Simulation summary

reactant complex (RC) for the ligand-exchange reaction NbI5 + SiH3N(CH3)2 → Nb(N(CH3)2)I4 + SiH3I in the gas phase, singlet; ωB97X-D3(BJ); r_Si–I (bond formed during the reaction): 3.42 Å; Mayer bond order (MBO) of the Si–I bond created during the reaction: 0.08
transition state of the gas-phase ligand exchange NbI5 + SiH3N(CH3)2 → Nb(N(CH3)2)I4 + SiH3I, singlet path; ωB97X-D3(BJ); incipient Si–I bond distance: 2.57 Å; MBO of the forming Si–I bond: 0.80
first-order saddle point on the gas-phase ligand-exchange pathway from HfI4 + Si2H6 to HfHI3 + SiH3SiH2I, singlet path; ωB97X-D3(BJ); incipient Si–I bond distance: 2.69 Å; MBO of the forming Si–I bond: 0.69
the gas-phase ligand exchange SiH2Cl2 + AlI3 → SiHCl2I + AlHI2; ωB97X-D3(BJ); length of the new silicon–iodine bond in the first reaction product: 2.40 Å; Mayer bond order of the new Si-I bond in the first product: 1.21; charge on Si in the first product from Hirshfeld population analysis: 0.30 e; Al–H internuclear separation for the new bond in the second-listed product: 1.57 Å; MBO(Al–H) for the new bond in the second product: 0.96; Hirshfeld atomic charge of Al in the second reaction product: 0.41 e
reaction of SiH(CH3)3 with HI to form SiI(CH3)3 and H2 in the gas phase; ωB97X-D3(BJ); length of the new silicon–iodine bond in the first reaction product: 2.45 Å; Mayer bond order of the new Si-I bond in the first product: 1.06; charge on Si in the first product from Hirshfeld population analysis: 0.35 e; length of the hydrogen–hydrogen bond formed in the second reaction product: 0.76 Å; MBO(H–H) for the new bond in product 2: 1.00
gaseous SiI⁺, singlet, cation of: iodosilylidyne radical; ωB97X-D3(BJ); silicon–iodine distance: 2.291 Å